Crystal; Symmetry; Case; Method; Remark; Result
tetragonal Sc2PdAu; No. 123; (110)-oriented surface, 9.4 Å thick; r²SCAN+SOC; -; surface energy σ 1.3 J/m²
rhombohedral TiSiC2; No. 160; -; r²SCAN; -; atomic volume 12 A^3/atom
trigonal HgBr2; No. 164; Cu(i)^0, 27-atom supercell; r²SCAN; doubtful: the moment doesn't fit the electron count, so bands are partly filled on this k-mesh; "net spin magnetic moment per cell 0.750 μ_B; largest local magnetic moment (spin contribution) 0.227 μ_B"
tetragonal MoPt6Pd; No. 123; Pd(Mo)^0, 32-atom supercell; MS-PBEl; -; D(E) averaged from about 0.4 eV below to about 0.4 eV above EF 1.045 states/eV per atom